Simulation summary

Compound & Symmetry & System & Functional & Remark & Result \\
\hline
an adlayer of Cp on Al-terminated γ-TiAl(110) & - & 1.83 nm² cell & RPBE//rev-vdW-DF2 & not checked against measurements; the surface itself rearranges & mean formation energy per adsorbate (4.9 per nm², against CH4(g) and H2(g)) 7.57 eV \\
Cu diffusion along the (11-24)[1-100] symmetric tilt grain boundary in hcp Ru & - & - & DFT-PBEsol & the same calculation in r2SCAN missed its lab check & segregation energy from its most stable site in bulk Ru (negative if bound) -0.58 eV \\
Rh(cyclo[CCHCHCHCH])(CO)2 adsorbed on Rh(111) precovered with 5.7 CO per nm² & - & A = 1.57 nm² & rev-vdW-DF2 & - & net Bader charge on the adsorbate -0.26 e; work function change on adsorption -0.67 eV; highest harmonic wavenumber of the adsorbate 3113 cm-1 \\
single La impurity atom in fluorosilicate glass (FSG) (SiOF) with 7% F & - & charge state q = +1, electron chemical potential at midgap, average over the cells' most stable sites & PBEsol on r2SCAN geometries & not checked against measurements; the glass is a bond-switching model & solution energy (against bulk La) -1.28 eV; solution energy (against a free La atom) -6.02 eV \\
gas-phase ion-pair formation e⁻ + SiEt(NMe2)2 → Si(NMe2)2⁺ + C2H5⁻ + e⁻ & - & - & B2GP-PLYP-D3(BJ)//ωB97X-D3(BJ) & not checked against measurements & thermochemical threshold energy at 0 K 9.27 eV \\
(10-10) face of AlN whose topmost Al atoms each carry one NH2 and whose topmost N atoms each carry one H & - & band of the N-H stretch of weakly hydrogen-bonded NH bonded to three Al (2 modes per cell) at the reacting site before the step N-H* + HfCl4 → N-HfCl3* + HCl, simulation cell of 0.9 nm² & rev-vdW-DF2 & - & harmonic wavenumber (intensity-weighted mean) 3170 cm-1 \\
gas-phase reaction GaF3(thf) → GaF3 + THF & - & thf: tetrahydrofuran & ωB97M-V//PBE0-D3(BJ) & this method missed its lab check & bond dissociation enthalpy at 298 K 136.1 kJ/mol; Gibbs energy of reaction at 298 K and 1 bar 92 kJ/mol; Gibbs energy of reaction at 500 K and 1 bar 61 kJ/mol; Gibbs energy of reaction at 700 K and 1 bar 30 kJ/mol \\
3C-SiC & F-43m & O on C's site, 3C polytype, charge +1, spin 1/2, about Td symmetry, nucleus: Si with 4 C at 1.88 to 1.92 Å, 2.99 Å from the atom with the most spin, mean of 12 alike & DFT-HSE06 & the cell is far too small for this state; the isotropic part lacks core polarization & isotropic ²⁹Si hyperfine coupling a -0.92 MHz; axial ²⁹Si hyperfine coupling b (A∥ = a + 2b) -0.38 MHz \\
β-Si3N4 & #176 & V_N-C_N associate, charge -1, spin 1/2, on the N site with 3 Si at a mean 1.73 Å and the N site with 3 Si at a mean 1.74 Å, about Cs symmetry, nucleus: N with 3 Si at 1.72 to 1.75 Å, 1.75 Å from the atom with the most spin, mean of 2 alike & DFT-HSE06 & - & isotropic ¹⁴N hyperfine coupling a 13.2 MHz; axial ¹⁴N hyperfine coupling b (A∥ = a + 2b) 1.88 MHz; quadrupole coupling eQVzz/h of ¹⁴N -2.44 MHz; field-gradient asymmetry η 0.11; net spin on the atom (in its Voronoi cell) 0.037 electrons; net s spin on the atom (in its PAW sphere) 0.004 electrons \\
Ti substituting for Si at the coincidence interface of C54 TiSi2(001) with Ti-terminated TiN(111) & - & substituting on the most open Si site, one antisite atom per 1.38 nm², matched at 7:19 surface cells, rotated by 4.2°, TiN strained by -3.1% and -3.6%, with a the shortest axis and c the longest & DFT-r2SCAN & not checked against measurements; an idealized interface, with no sites tried inside the TiN; a lower, rearranged form isn't counted; may not be fully relaxed; the host has moments that may be an artifact; the interface was relaxed in a higher electronic state & segregation energy from a substitutional site in bulk TiSi2 (negative if bound) -0.62 eV \\
CHOH* fragmentation step giving CH* + OH* on an Cu(111) slab & - & - & rev-vdW-DF2 & this method missed its lab check & activation barrier from the adsorbed reactant 0.98 eV \\
pristine Ir(111) & - & surface Ir atom (bonded to 9 Ir, and to Cl of the adsorbate; level with the adsorbate-free surface's top heavy atom; one of 4 alike) beside reacted SiMeCl3 (split into CH3Cl2Si (on Ir) and Cl (on Ir)), areal coverage of 0.98 per square nanometer & r2SCAN on r2SCAN+rVV10 geometries & other products may be lower & Bader charge of Ir (ground state) 0.04 e; Bader charge of Ir (with the core hole, counting its charge) -0.11 e; range of the initial-state Ir 4f7/2 shifts over the like atoms (highest less lowest) 0.12 eV \\
transition state for diffusion of F into the Si-terminated C54-TiSi2(111) surface & - & axes a < b < c, the most weakly bound atom of an adsorbed layer of 4.4 F atoms/nm² (3 per cell), with the others left on the surface, between its most stable site on the surface and that up to 2.15 Å deep & rev-vdW-DF2 & the clean surface is partly reconstructed; the saddle leads to a state with another adatom moved & largest displacement of a host atom (in the cell, from all its F atoms together) 0.90 Å; strain energy of the host lattice (in the cell, from all its F atoms together) 2.05 eV \\
H-capped (001) face of silicon with 2×1 periodicity & - & gain peak (mostly the Ge-H stretch of GeH bonded to two Si) in the infrared difference spectrum (after less before, reacting groups only, field normal to the surface, 20 cm-1 line width) of the step H* + H* → H2(g) (with both atoms from the first of two neighbouring top atoms that aren't dimerised (SiH-H and GeH-H); each site atom also has an outer H), simulation cell of 2.4 nm² & r2SCAN+rVV10 & the product may have lower forms & harmonic wavenumber 2062 cm-1 \\
InN & P63mc & Frank–Shockley partial, Burgers vector 1/6⟨2-203⟩, line along ⟨11-20⟩, fault plane (0001), lowest core structure found, dipole array with cores 15 Å apart & DFT-r2SCAN & not checked against measurements & lowest change in an atom's Voronoi volume from the bulk (at the In core) -7.3 %; highest change in an atom's Voronoi volume from the bulk (at the In core) 17.3 % \\
M-phase (P21/c) ZrO2 (111) film with 5 layers of metal ions and vacuum on both sides & - & with 1 × (3 O → 2 N) substitution on each surface per 49 Å² cell & r2SCAN+rVV10 & not checked against measurements & mean bond length of N bound to 4 cations (at the surface) 2.12 Å; mean Bader charge of N bound to 4 cations (at the surface) -1.67 e; mean bond length of O bound to 2 cations (at the surface) 2.04 Å; mean Bader charge of O bound to 2 cations (at the surface) -1.32 e; mean bond length of O bound to 3 cations (at the surface) 2.18 Å; mean Bader charge of O bound to 3 cations (at the surface) -1.34 e \\